Calculated properties

Calculations on Hf2N2Se (space group No. 194) (-0.8% biaxial strain in the (0001) plane) with DFT-HSE06 yield a calculated E_g (direct) of 2.898 eV.
Calculations on K3LuH2F4 (space group No. 12) with DFT-PBEsol (remark: without LO-TO splitting) yield a highest-frequency Γ mode without LO–TO splitting of 1205 1/cm.
With rVV10, we obtain for C14H12F12I2N2 (space group No. 2) (remark: without LO-TO splitting) a highest-frequency Γ mode without LO–TO splitting of 3031 1/cm.
With MACE-MPA-0 (machine-learned potential), we obtain for ScPdNiGa intermetallic (space group No. 216) a mean atomic volume of 15.2 A^3/atom.